Calculated properties

According to LDA, a neutral Cu interstitial in AlAs (space group I-4m2) (under +1.5% of biaxial strain in the (001) plane, 32-atom cell, As-rich) (remark: doubtful: it includes the strain energy of another functional's geometry) has a defect formation enthalpy ΔHf of 1.8 eV.